scalar-relativistic CCSD(T) gives an isolated pair of neutral He and Nb atoms (lowest electronic state found, head-on collision, by centre-of-mass energy) (remark: not checked against measurements) a distance of closest approach (at 1000 eV) of 0.2592 Å and a distance of closest approach (at 3000 eV) of 0.1461 Å.
transition-state theory on RPBE//r²SCAN+rVV10 predicts that the reaction SiH3CH3(g) → SiH2CH3* + H* (dissociative adsorption) at the two atoms of one dimer (bare Si and bare Si) on biaxially strained (−1.5%) clean Si(001)-(2×1) (2.29 nm² surface cell) (remark: r2SCAN+rVV10 missed its lab check on barriers) has a log10 of the rate of crossing the barrier in s⁻¹ (from the gas at 1 Torr, per free site, 400 °C) of -1.1, a log10 of the rate of crossing the barrier in s⁻¹ (from the gas at 1 Torr, per free site, 600 °C) of -0.4, a log10 of the rate of crossing the barrier in s⁻¹ (from the gas at 1 Torr, per free site, 800 °C) of 0.1 and a log10 of the rate of crossing the barrier in s⁻¹ (from the gas at 1 Torr, per free site, 1000 °C) of 0.5.
transition-state theory on PBEsol with r²SCAN+rVV10's prefactor predicts that an isolated iridium adatom on the (110) surface of tungsten subjected to 1.5% tensile biaxial strain (remark: not checked against measurements) has a rate per path of hopping in the easiest direction (25 °C) of 0.00073 s⁻¹, a rate per path of hopping in the easiest direction (100 °C) of 0.79 s⁻¹, a rate per path of hopping in the easiest direction (250 °C) of 2200 s⁻¹ and a rate per path of hopping in the easiest direction (400 °C) of 180000 s⁻¹.
ωB97M-V//ωB97X-D3(BJ) gives gaseous NI (name: nitrogen monoiodide) a I 5p share of the extra electron's orbital in the fragmented anion of 96 % and a root-mean-square radius of the extra electron's orbital in the fragmented anion of 1.6 Å.
harmonic transition-state theory on RPBE//rev-vdW-DF2 predicts that the reaction CH3CH* → CH2CH* + H* on Si-terminated CoSi2(111) has a log10 of the forward rate constant in s⁻¹ (200 °C) of 1.1, a log10 of the forward rate constant in s⁻¹ (300 °C) of 3.1, a log10 of the forward rate constant in s⁻¹ (400 °C) of 4.5 and a log10 of the backward rate constant in s⁻¹ (300 °C, per site at unit coverages) of 3.9.
r²SCAN on r²SCAN+rVV10 geometries gives intact adsorbed EtCOOH on hydroxylated monoclinic HfO2(-111), with 2.3 terminal OH and 2.3 bridging OH per nm² (coverage 0.76 per nm²) (remark: at best metastable, as a reacted form is lower) a shift of the vacuum level by the adsorbate (relative to the adsorbate-free surface) of -0.40 eV.
RPBE ΔSCF on r²SCAN+rVV10 geometries gives a surface Cu atom (bonded to 9 Cu, and to S of the adsorbate; level with the adsorbate-free surface's top heavy atom; one of 2 alike) beside reacted SOCl2 (split into OS (on Cu) and 2 × Cl (on Cu)) on clean (111) surface of copper (θ = 1.14 nm⁻²) (remark: other products may be lower) a core-level Cu 2p3/2 binding energy (from the Fermi level, calibrated to one measured line) of 932.86 eV and a core-level Cu 2p3/2 binding-energy shift (relative to the substrate's own line) of 0.05 eV.
PBEsol predicts that a random distribution of Si on the Ti sublattice of TiC in Fm3̄m (12.0 defects per 100 lattice sites, i.e. 24% of the Ti sublattice) has a density of 4.78 g/cm³ and a volume change from the perfect crystal with as many sites (uncertain by 0.5 points or more) of -3.5 %.
r²SCAN on PBEsol geometries gives W on Mo's site at the 1/2⟨111⟩ screw dislocation in Mo in Im-3m (Burgers vector 1/2⟨111⟩, line along ⟨111⟩, one defect per 8.1 Å of line) (remark: this method missed its lab check in other metals; only the best place tried, as it's hardly bound or is repelled) a binding energy to the dislocation (positive if they attract) of 0.00 eV.
ωB97M-V//ωB97X-D3(BJ) predicts that gaseous B(CH2SiMe3)Cl2 (name: dichloro(trimethylsilylmethyl)borane) has a vertical ionization energy of 10.42 eV and an adiabatic ionization energy of 9.50 eV.
r²SCAN+rVV10 gives Ba-doped Pbcn HfO₂ (3.12 cat.% Ba) with compensating O vacancies on 1.56% of O sites (εxx = εyy = 0% referred to the polar phase's (001) plane, this phase's own lowest-energy orientation, one SQS realization, Hf₃₁BaO₆₃) a mean Bader charge of Ba of 1.55 e, a mean Bader charge of Hf of 2.73 e and a mean Bader charge of O of -1.37 e.
PBE0-D3(BJ)//ωB97X-D3(BJ) gives the reaction GaFCl₂(g) → GaFCl(g) + Cl(g) (remark: not checked against measurements) a bond dissociation energy at 0 K of 4.05 eV.
r²SCAN-D4//ωB97X-D3(BJ) gives the gas-phase dissociative ionization e⁻ + PH2(OEt) → PH(OEt) + H⁺ + 2 e⁻ (remark: not checked against measurements) a thermochemical threshold energy at 0 K of 16.76 eV.
r2SCAN gives wurtzite AlN with Ge on 18.8% of the cation sites and compensating vacancies on 6.25% of the cation sites (stress-free, one quasi-random Al36Ge9N48 cell, uniform polarization reversal through the layered hexagonal structure) (remark: the same calculation in r2SCAN+rVV10 missed its lab check; real films switch at far lower fields) an intrinsic coercive field from the path's steepest slope (forward) of 30.4 MV/cm and an intrinsic coercive field from the path's steepest slope (backward) of 30.0 MV/cm.
rev-vdW-DF2 predicts that adsorbed SiH₂F on Si-terminated NiSi₂(111) has a shortest bond from adsorbate Si to surface Si of 2.34 Å, a F-Si bond length within the adsorbate of 1.62 Å and a Si-H bond length within the adsorbate of 1.50 Å.
CCSD(T)//ωB97X-D3(BJ) gives the gas-phase ion-pair formation e⁻ + GaCl2(NMe2) → GaCl(NMe2)⁺ + Cl⁻ + e⁻ (remark: not checked against measurements) a thermochemical threshold energy at 0 K of 8.09 eV.